{"compound": "ordered In₀.₅Ga₀.₅Sb", "space_group": "#156", "system": "strained +3.6% in shear between [11̄00] and [0001]", "method": "PBEsol", "E_strain [meV/atom]": 2.435, "shear stress [GPa]": 0.689}
{"compound": "Nb3AsP2", "space_group": "Cm", "system": "Cm order with 25% unlike pairs", "method": "PET-MAD-S 1.6 (machine-learned potential)", "V/N [Å³ per atom]": 16.5}
{"compound": "Ag3AuCu2Sn2", "space_group": "Amm2", "system": "at 5 GPa", "method": "PBEsol", "length of lattice vector a [angstrom]": 4.550, "lattice parameter b [angstrom]": 5.817, "length of lattice vector c [angstrom]": 9.813, "ρ [g/cm³]": 11.32, "⟨d_NN⟩ [angstrom]": 2.752, "distance from silver to the closest atom in its first coordination shell [angstrom]": 2.755}
{"compound": "MnFe₂", "space_group": "#164", "system": "biaxially strained by -1.5% in the (0001) plane", "method": "PET-OMat-S (machine-learned potential)", "V/N [Å³ per atom]": 10.5}
{"compound": "Zn2GeSiN4", "space_group": "P21", "system": "-2% uniaxial strain along [100]", "method": "PBE", "E_strain [meV/atom]": 3.924, "uniaxial stress (tension positive) [GPa]": -5.497}
{"compound": "Sn2SeTe", "space_group": "R-3m", "system": "at 1.5 GPa", "method": "PBEsol", "length of lattice vector a [angstrom]": 4.294, "length of lattice vector c [angstrom]": 20.90, "ρ [g/cm³]": 6.629, "⟨d_NN⟩ [angstrom]": 2.996, "distance from tellurium to the closest atom in its first coordination shell [angstrom]": 3.101, "longest Te–X distance (X = first-shell neighbor) [angstrom]": 3.101}
{"compound": "Mg₃InAlO₆", "space_group": "#160", "method": "SevenNet-0 (machine-learned potential)", "lowest Γ-point phonon frequency excluding acoustic modes (imaginary reported as negative) [cm^-1]": -85.09}
{"compound": "ordered MgSe₀.₇₅S₁.₂₅", "space_group": "#1", "method": "LDA", "V/N [Å³ per atom]": 20.8}